Computed values

r²SCAN run on monoclinic PdFe₃As₈ [P2/m, no. 10] finished: net moment = 0.01 μB/atom